Calculated properties

clean monoclinic HfO2(-111) surface, one impact of a neutral 50 eV Ar atom, incident along the normal, aimed at a point 0.1 Å from the highest Hf atom, on a line that passes 1.69 Å from O at the top and 0.10 Å from Hf 0.9 Å below the top, slab at 0 K, depths below the host's highest atom, negative above it / r²SCAN molecular dynamics (remark: the pseudopotentials make the closest collision's repulsion too high; one trajectory, not a mean) / depth of the projectile (at 0.8 fs) -3.52 Å / depth of the projectile (at 5 fs) -2.87 Å / depth of the projectile (at 9.2 fs) -2.22 Å / depth of the projectile (at 13.4 fs) -1.57 Å / depth of the projectile (at 17.7 fs) -0.93 Å / depth of the projectile (at 22.8 fs) -0.42 Å
bare W(100), one impact of a neutral 8 eV He atom, incident along the normal, on a line that passes 1.41 Å from W at the top and 1.74 Å from W at the top, slab at 0 K, depths below the host's highest atom, negative above it / r²SCAN molecular dynamics (remark: one trajectory, not a mean) / depth of the projectile (at 0.7 fs) -3.22 Å / depth of the projectile (at 4 fs) -2.57 Å / depth of the projectile (at 7.3 fs) -1.92 Å / depth of the projectile (at 10.8 fs) -1.27 Å / depth of the projectile (at 14.6 fs) -0.64 Å / depth of the projectile (at 19.7 fs) -0.07 Å
bare Si(100), with buckled dimers (p(2×2)), one impact of a neutral 75 eV Ar atom, incident along the normal, aimed at a point 0.1 Å from the highest Si atom, on a line that passes 0.10 Å from Si at the top and 1.82 Å from Si 1.4 Å below the top, slab at 0 K, depths below the host's highest atom, negative above it / r²SCAN molecular dynamics (remark: one trajectory, not a mean) / depth of the projectile (at 25.6 fs) -0.54 Å / depth of the projectile (at 48.5 fs) 0.00 Å / depth of the projectile (at 123 fs) 0.73 Å / depth of the projectile (at 207 fs) 0.46 Å / depth of the projectile (at 276 fs) -0.56 Å / depth of the projectile (at 333 fs) -1.75 Å
graphite(0001), one impact of a neutral 66 eV Ar atom, incident along the normal, on a line that passes 0.70 Å from C at the top and 0.72 Å from C at the top, slab at 0 K, depths below the host's highest atom, negative above it / r²SCAN molecular dynamics (remark: one trajectory, not a mean) / depth of the projectile (at 0.7 fs) -3.32 Å / depth of the projectile (at 4.4 fs) -2.67 Å / depth of the projectile (at 8 fs) -2.02 Å / depth of the projectile (at 11.9 fs) -1.38 Å / depth of the projectile (at 15.5 fs) -0.87 Å / depth of the projectile (at 16.5 fs) -0.75 Å
bare Pt(111), one impact of a neutral 6.8 eV Xe atom, incident at 45° from the normal, on a line that passes 0.70 Å from Pt at the top and 1.57 Å from Pt at the top, slab at 0 K, depths below the host's highest atom, negative above it / r²SCAN molecular dynamics (remark: one trajectory, not a mean) / depth of the projectile (at 129.4 fs) -1.77 Å / depth of the projectile (at 141.4 fs) -1.79 Å / depth of the projectile (at 201 fs) -2.60 Å / depth of the projectile (at 230.1 fs) -3.07 Å / depth of the projectile (at 259.1 fs) -3.54 Å / depth of the projectile (at 317.6 fs) -4.46 Å
bare Mo(110), one impact of a neutral 15 eV Ar atom, incident along the normal, on a line that passes 0.87 Å from Mo at the top and 0.84 Å from Mo 2.1 Å below the top, slab at 0 K, depths below the host's highest atom, negative above it / r²SCAN molecular dynamics (remark: one trajectory, not a mean) / depth of the projectile (at 1.3 fs) -4.14 Å / depth of the projectile (at 8.9 fs) -3.49 Å / depth of the projectile (at 16.6 fs) -2.84 Å / depth of the projectile (at 24.3 fs) -2.19 Å / depth of the projectile (at 32.9 fs) -1.56 Å / depth of the projectile (at 37 fs) -1.35 Å